DFT results

| crystal | space group | system | method | result | expt. |
|---|---|---|---|---|---|
| TiWGe2 | Pmm2 | - | WC | atomic volume 15.6 Å³/atom | - |
| ordered PtNiGe₀.₅Si₁.₅ | Pm, #6 | (100) in-plane biaxial strain of +1.6% | LDA | density of states within about 0.2 eV of the Fermi energy 0.375 states/eV per atom | - |
| cubic AlSb | - | in the GaSb lattice | SCAN | theoretical Eg (direct) 2.021 eV | unstrained AlSb (zincblende, F-43m): smallest direct gap 2.22 eV (298 K, electroreflectance) |
| Sn₃Se₂Te | Immm, #71 | - | PBEsol | atomic volume 27.9 Å³/atom | - |